Task: estimate the B2GP-PLYP-D3(BJ)//ωB97X-D3(BJ) result for Mg(OH)2 → Mg(OH) + OH (gas phase) (remark: not checked against measurements).
Answer: bond strength (BDE, 0 K) 4.62 eV

Task: estimate the B2GP-PLYP-D3(BJ)//ωB97X-D3(BJ) result for the gas-phase dissociative electron attachment e⁻ + AlMe(SMe) → Al(SMe)⁻ + CH3 (remark: not checked against measurements).
Answer: thermochemical threshold at 0 K 1.39 eV

Task: estimate the r2SCAN with a full core hole result for an O atom (neighbours Ga at 1.87 Å (which has 4 O), Ga at 1.91 Å (4 O), Ga at 1.93 Å (5 O); 2.3 Å from the defect) at an O vacancy (charge +2; the missing O was bonded to 3 Ga; nearest metals Ga at 2.0 Å, Ga at 2.1 Å, Ga at 2.7 Å, Ga at 3.0 Å and Ga at 3.0 Å) in amorphous Ga2O3 (remark: such values missed their lab check; a learned potential made the glass).
Answer: E_onset(with defect) − E_onset(without defect) for the same atom's O K-edge absorption 0.50 eV and O K-edge NEXAFS centroid shift referenced to the same atom without the defect 0.13 eV

Task: estimate the transition-state theory on ωB97M-V//r2SCAN+rVV10 result for the reaction N-H* + Ru(tmm)(CO)3 → N-Ru(CO)3(tmm·H)* (Ru(tmm)(CO)3 = tricarbonyl(trimethylenemethane)ruthenium) at a full inhibitor layer of dichlorodimethylsilane (bound by SiMe2Cl2 + H* → SiC2H6Cl* + HCl; 2.6 per nm²), less one molecule per cell, on NH2/NH-terminated amorphous Si3N4 (4.3 NH2/nm², 4.3 NH/nm²) (10 Pa gas pressure, 1.16 nm² cell) (remark: not checked against measurements; from a constrained structure, not a true saddle; its edge-sharing tetrahedra may be unusually reactive; one patch of a glass that a learned potential made; the slab has a lower form; the true top may be higher; with estimated vibrations).
Answer: activation energy of the reaction from the adsorbed state, from the local Arrhenius slope at 250 °C 1.38 eV, decadic logarithm of the rate coefficient in s⁻¹ for reaction out of the adsorbed state at 250 °C -0.1, log10 k_r (reverse reaction, k_r in s⁻¹) at 250 °C 4.4 and log10(forward TOF / s⁻¹) at 250 °C, without the back reaction -8.3

Task: estimate the r²SCAN result for a Zn atom (bonded to 5 O at 1.90 to 2.40 Å) in amorphous Ga-Zn-O with Ga:Zn = 1:2 (quenched structure 1, no defects) (remark: such values missed their lab check; a learned potential made the glass).
Answer: C_Q (e²qQ/h) of ⁶⁷Zn -22.3 MHz and asymmetry parameter of the nuclear quadrupole interaction 0.72

Task: estimate the r2SCAN-D4//ωB97X-D3(BJ) result for the TaCl3 + F channel of gas-phase TaFCl3 dissociation (remark: not checked against measurements; a ground state's spin is unsure).
Answer: bond strength (BDE, 0 K) 5.96 eV

Task: estimate the RPBE//rev-vdW-DF2 result for the reaction Mo(Cp)* → Mo* + (Cp)* on Mo/N-terminated β-Mo2N(001) (remark: this method puts whole depositions too far uphill).
Answer: reaction energy relative to isolated adsorbed species, without coadsorbate interactions 1.62 eV

Task: estimate the r2SCAN+rVV10 result for a free-standing (101) film of 8 cation layers cut from monoclinic (P21/c) HfO2 (bare) (remark: not checked against measurements).
Answer: mean bond length in cation plane 1 from each surface, averaged over both sides 2.021 Å, mean bond length in cation plane 2 from each surface, averaged over both sides 2.106 Å, mean bond length in cation plane 3 from each surface, averaged over both sides 2.122 Å and mean bond length in cation plane 4 from each surface, averaged over both sides 2.124 Å

Task: estimate the HSE06 result for F on O's site next to a vacancy of O in HfZrO4 [Pc] (an ordered alloy, in its lowest form at each charge) (remark: the supercell may bias an open shell's anisotropy; not checked against measurements).
Answer: hydrostatic strain-induced shift in formation energy for charge state q = 0 at ΔV/V = -1.5% -2 meV, hydrostatic strain-induced shift in formation energy for charge state q = 0 at ΔV/V = +1.5% -4 meV, change in defect formation energy at -2% biaxial strain in the (001) plane for charge state 0 -22 meV, change in defect formation energy at +2% biaxial strain in the (001) plane for charge state 0 -36 meV, formation energy change ΔE_form of the defect in charge state 0 (uniaxial stress ∥ [100], -1% strain) -17 meV and formation energy change ΔE_form of the defect in charge state 0 (uniaxial stress ∥ [100], +1% strain) 11 meV

Task: estimate the ωB97X-D3(BJ) result for gaseous ReO3H⁺ (doublet, rearranged, cation of: hydridotrioxorhenium).
Answer: Hirshfeld charge of the rhenium atom 1.17 e, Hirshfeld q_min(O) -0.19 e, most positive Hirshfeld charge on a single O atom -0.13 e, Hirshfeld charge of the hydrogen atom 0.28 e, Hirshfeld spin population on the Re atom 0.91 and minimum stockholder (Hirshfeld) spin population at an individual O atom 0.02

Task: estimate the rev-vdW-DF2 result for CNH2(ads) → NH2(ads) + C(ads) on mixed-terminated (Ni/Si) NiSi(111).
Answer: C-N bond length in the transition state (breaking bond) 2.26 Å, magnitude of the TS imaginary frequency with the slab atoms held fixed 284 cm⁻¹, net charge on the adsorbate at the saddle point (Bader partitioning) -2.16 e and zero-point energy contribution to the forward activation barrier -0.10 eV

Task: estimate the optB88-vdW//rev-vdW-DF2 result for the carbon-depositing step CH2C* → CH2* + C* on the (0001) face of cobalt (remark: not checked against measurements).
Answer: reaction energy relative to isolated adsorbed species, without coadsorbate interactions 0.74 eV

Q: What does LAK on r2SCAN geometries give for an O atom (bonded to 2 In, 1 Ga and 1 Zn; 3.61 Å from the defect) at interstitial H (charge -1; as H on metal; nearest metals In at 1.9 Å, In at 2.0 Å, Ga at 2.8 Å, Ga at 3.0 Å and In at 3.1 Å) in a-InGaZnO (In:Ga:Zn = 10:1:1) (remark: such values missed their lab check; a learned potential made the glass; usually not the lowest form at this charge)?
A: The ¹⁷O quadrupolar coupling constant C_Q is 1.84 MHz.

Q: What does DD-RSH-CAM give for Ru on Hf's site in 1T-HfS2 [P-3m1] (remark: a charge may not be stable)?
A: The highest stable charge q is 1 e.

Q: What does r²SCAN give for an O atom (bonded to 2 Ga and 2 Zn; 3.12 Å from the defect) at an O vacancy holding one H (charge -1; as H on metal; the missing O was bonded to 2 Ga and 2 Zn; nearest metals Ga at 1.3 Å, Zn at 1.8 Å, Zn at 2.1 Å, Zn at 3.2 Å and Zn at 3.4 Å) in amorphous Ga-Zn-O with Ga:Zn = 1:1 (remark: not checked against measurements; a learned potential made the glass; metals trap two of the electrons, and in HSE06 such forms are almost never as stable as charge +1; without the cell's charged background, about 0.2 eV higher per unit of positive charge; with the core hole its sign may differ)?
A: The initial-state O 1s binding energy relative to the average for oxygen in the defect-free film is 0.29 eV and the ΔE_B(O 1s, initial state) with respect to the same site in the defect-free cell is -0.30 eV.

Task: estimate the LAK ΔSCF on r2SCAN geometries result for an O atom (neighbours In at 2.06 Å (which has 6 O), In at 2.07 Å (5 O), In at 2.18 Å (6 O)) in a-InGaZnO (In:Ga:Zn = 4:1:1) (quenched structure 1, no defects) (remark: not checked against measurements; a learned potential made the glass).
Answer: O 1s core-level shift (CLS) from the mean O binding energy in the pristine film -0.11 eV